First-principles data

crystal  symmetry  case  theory  remark  result
ordered Zn₀.₅Cd₀.₅Bi₄  P1̄  -  HSE06  doubtful: it includes the strain energy of another functional's geometry  formation energy from the elements 0.1 eV atom⁻¹
NaLi2AcBi2  P-3m1  -  PBEsol  doubtful: the gap is so narrow that the bands may be inverted  effective mass of electrons 0.32 m₀
InPd  Pm3̄m  -1.5% biaxial strain in the (111) plane  mTASK  -  electronic DOS in a window of about ±0.2 eV centered on the Fermi energy 0.288 states/eV per atom; Fermi-surface average of v_F 12.08 10⁵ m/s
ILaO₄Y₂  P4/mmm  on the lattice of LaBi2O4I  evGW@r2SCAN  -  computed band gap 3.8 eV
ordered AlAs₀.₂Sb₀.₈  I4̄  -  LDA  -  formation energy from the elements -0.2 eV atom⁻¹
GeS₄Sr₂  P2₁/m  -  r2SCAN  -  formation energy from the elements -1.6 eV atom⁻¹
HfIn₂MgO₆  R3̄  -1.5% uniaxial strain along [1-100]  HSE06  -  computed band gap 4.3 eV
C₅H₄I₂OS₂  C2/c  -  DD-r2SCANH+SOC  -  computed band gap 3.7 eV